Simulation summary

## Ba2TiSnO6 [Amm2], neutral O vacancy (next to 1 Sn and 1 Ti), 40-atom cell
DFT (PBEsol) results
calculated largest spacing between adjacent energy levels near the Fermi level: 1.493 eV
calculated highest occupied to lowest unoccupied eigenvalue gap: 1.493 eV

## Mo4S3Te5 [#6], bromine substituting for sulfur (BrS) (site 3 of 3), 1 out of 6
RPBE results
calculated largest spacing between adjacent energy levels near the Fermi level: 0.605 eV
calculated highest occupied to lowest unoccupied eigenvalue gap: 0.000 eV